Within r2SCAN+rVV10, MoO2Cl2 adsorbed on a full inhibitor layer of 3-hexyne (bound by hexyne + H* → C6H11*; 2.8 per nm²), less one molecule per cell, on wurtzite CoO(0001) with 5.7 bridging OH per nm² (a model of cobalt's native oxide) (1.40 nm² cell) (remark: not checked against measurements; includes a rearrangement of the surface) is found to have an energy of molecular adsorption, with negative values meaning bound of -2.21 eV. HfCl4 adsorbed on a full inhibitor layer of butylphosphonic acid (bound by BuPO3H2 → PC4H10O3* + ½ H2; 5.4 per nm²), less one molecule per cell, on bare Co(0001) (1.47 nm² cell) was studied in optB88-vdW//r2SCAN+rVV10 (remark: not checked against measurements), where its energy of molecular adsorption, with negative values meaning bound equals -0.73 eV. (tert-butylimido)tris(dimethylamido)tantalum adsorbed on a full inhibitor layer of butanethiol (bound by BuSH → C4H9S* + ½ H2; 6.1 per nm²) on bare tungsten(110) (1.48 nm² cell) was studied in rev-vdW-DF2//r2SCAN+rVV10 (remark: not checked against measurements), where its energy of molecular adsorption, with negative values meaning bound equals -0.52 eV. Within optB88-vdW//r2SCAN+rVV10, bis(ethylcyclopentadienyl)ruthenium adsorbed on a full inhibitor layer of pinacolborane (bound by HBpin + H* → BC6H12O2* + H2; 1.7 per nm²) on amorphous Si3N4 with 4.3 NH2 and 4.3 NH per 100 Å² of surface (1.16 nm² cell) (remark: not checked against measurements; one patch of a glass that a learned potential made; the slab has a lower form) is found to have an energy of molecular adsorption, with negative values meaning bound of -0.98 eV. Within optB88-vdW//r2SCAN+rVV10, (1-ethyl-1,4-cyclohexadiene)(ethylbenzene)ruthenium adsorbed on a full inhibitor layer of pyridine (bound by pyridine → C5H4N* + ½ H2; 4.7 per nm²), less one molecule per cell, on bare Cu(111) (1.48 nm² cell) (remark: not checked against measurements) is found to have an energy of molecular adsorption, with negative values meaning bound of -1.16 eV. Tetrakis(dimethylamido)hafnium adsorbed on a full inhibitor layer of butanoic acid (bound by nPrCOOH + OH* → C4H7O2* + H2O; 5.0 per nm²) on a-HfO2 (6.7 OH/nm²) (1.19 nm² cell) was studied in ωB97M-V//r2SCAN+rVV10 (remark: not checked against measurements; one patch of a glass that a learned potential made), where its energy of molecular adsorption, with negative values meaning bound equals -0.81 eV. Within r2SCAN+rVV10, (tert-butylimido)tris(dimethylamido)tantalum adsorbed on a full inhibitor layer of (dimethylamino)trimethylsilane (bound by SiMe3(NMe2) → SiC5H14N* + ½ H2; 1.9 per nm²) on bare ruthenium(0001) (1.57 nm² cell) (remark: not checked against measurements) is found to have an energy of molecular adsorption, with negative values meaning bound of -0.77 eV. (cyclopentadienyl)tris(dimethylamido)hafnium adsorbed on α-cristobalite SiO2(101) with 4.9 Si-H per nm² (1.63 nm² cell) was studied in rev-vdW-DF2//r2SCAN+rVV10 (remark: not checked against measurements), where its energy of molecular adsorption, with negative values meaning bound equals -0.56 eV. Tetrakis(dimethylamido)hafnium adsorbed on θ-TaN(0001) terminated by a full layer of NH at the next N sites (0.89 nm² cell) was studied in rev-vdW-DF2//r2SCAN+rVV10 (remark: not checked against measurements; a structure isn't fully relaxed; its electronic state is in doubt), where its energy of molecular adsorption, with negative values meaning bound equals -0.79 eV. Within r2SCAN+rVV10, bis(ethylcyclopentadienyl)ruthenium adsorbed on a full inhibitor layer of butanoic acid (bound by nPrCOOH → C4H7O2* + ½ H2; 5.6 per nm²), less one molecule per cell, on bare TiN(100) slab (1.78 nm² cell) (remark: not checked against measurements) is found to have an energy of molecular adsorption, with negative values meaning bound of -0.75 eV. Within r2SCAN+rVV10, MoCl5 adsorbed on a full inhibitor layer of 1,2-ethanedithiol (bound by ethanedithiol + OH* → C2H5S2* + H2O; 2.7 per nm²) on amorphous Al2O3 with 7.2 OH per nm² (1.11 nm² cell) (remark: not checked against measurements; one patch of a glass that a learned potential made; the reference layer relaxed to a lower form; the slab has a lower form) is found to have an energy of molecular adsorption, with negative values meaning bound of -1.34 eV. Bis(ethylcyclopentadienyl)ruthenium adsorbed on a full inhibitor layer of aniline (bound by aniline + OH* → C6H6N* + H2O; 3.8 per nm²) on model Ru native oxide: disordered RuO2 overlayer on Ru(0001), 3.8 OH per nm² (1.57 nm² cell) was studied in optB88-vdW//r2SCAN+rVV10 (remark: not checked against measurements; its electronic state is in doubt; one patch of a glass that a learned potential made), where its energy of molecular adsorption, with negative values meaning bound equals -0.85 eV. MoCl5 adsorbed on a full inhibitor layer of butyltrihydroxysilane (bound by Si(nBu)(OH)3 → SiC4H11O3* + ½ H2; 5.2 per nm²) on bare Mo(110) (1.54 nm² cell) was studied in r2SCAN+rVV10 (remark: not checked against measurements; the adsorbed precursor is ionized, so this holds only at about one per cell; the reference layer relaxed to a lower form), where its energy of molecular adsorption, with negative values meaning bound equals -1.73 eV. MoO2Cl2 adsorbed on a full inhibitor layer of 3-hexyne (bound by hexyne + H* → C6H11*; 2.7 per nm²) on amorphous WO3 with 4.1 OH/nm² (model of the native oxide on W) (1.46 nm² cell) was studied in HSE06-D3(BJ)//r2SCAN+rVV10 (remark: not checked against measurements; one patch of a glass that a learned potential made), where its energy of molecular adsorption, with negative values meaning bound equals -0.65 eV. Within rev-vdW-DF2//r2SCAN+rVV10, H2 adsorbed on AlN(0001), with NH2 on three in four of the top Al atoms and NH3 on the rest, carrying the product of Mo(MeCp)(CO)2(NO) → Mo(MeCp)(CO)(NO)* + CO (1.00 nm² cell) (remark: not checked against measurements; the polar slab has an unscreened field) is found to have an energy of molecular adsorption, with negative values meaning bound of -0.10 eV. H2 adsorbed on amorphous MoO3 with 4.1 OH per nm² (a model of molybdenum's native oxide), carrying the product of O-H* + MoO2(acac)2 → O-MoO2(acac)* + Hacac (1.46 nm² cell) was studied in r2SCAN+rVV10 (remark: not checked against measurements; one patch of a glass that a learned potential made; the precursor's own reaction is doubtful), where its energy of molecular adsorption, with negative values meaning bound equals -0.08 eV. Within HSE06-D3(BJ)//r2SCAN+rVV10, MoOCl4 adsorbed on hydroxylated w-ZnO(0001) with 5.6 bridging OH nm⁻² (1.08 nm² cell) (remark: not checked against measurements; a lower, reacted state exists; includes a rearrangement of the surface; the polar slab has an unscreened field) is found to have an energy of molecular adsorption, with negative values meaning bound of -3.84 eV. Bis(ethylcyclopentadienyl)ruthenium adsorbed on a full inhibitor layer of butanethiol (bound by BuSH + NH2* → C4H9S* + NH3; 3.4 per nm²) on Si(100)-(2×1):NH2,H (one pair per dimer, NH2 confined to one side of the dimer row) (1.18 nm² cell) was studied in optB88-vdW//r2SCAN+rVV10 (remark: not checked against measurements), where its energy of molecular adsorption, with negative values meaning bound equals -0.90 eV. Methoxo(methyl)bis(methylcyclopentadienyl)hafnium adsorbed on amorphous Si2N2O functionalized with NH2 at 1.7/nm², OH at 3.4/nm² and NH at 3.4/nm² (1.18 nm² cell) was studied in ωB97M-V//r2SCAN+rVV10 (remark: not checked against measurements; one patch of a glass that a learned potential made; the slab has a lower form), where its energy of molecular adsorption, with negative values meaning bound equals -1.26 eV. MoCl5 adsorbed on a full inhibitor layer of butanethiol (bound by BuSH + OH* → C4H9S* + H2O; 3.1 per nm²), less one molecule per cell, on amorphous Ta2O5 with 4.7 OH per nm² (1.27 nm² cell) was studied in HSE06-D3(BJ)//r2SCAN+rVV10 (remark: not checked against measurements; one patch of a glass that a learned potential made; the slab has a lower form), where its energy of molecular adsorption, with negative values meaning bound equals -1.61 eV. Within r2SCAN+rVV10, tetrakis(ethylmethylamido)hafnium adsorbed on a-InGaZnO4 (6.9 OH/nm²) (2.33 nm² cell) (remark: not checked against measurements; includes a rearrangement of the surface; one patch of a glass that a learned potential made; the adsorbed molecule has a nearly broken bond; the slab has a lower form) is found to have an energy of molecular adsorption, with negative values meaning bound of -2.62 eV.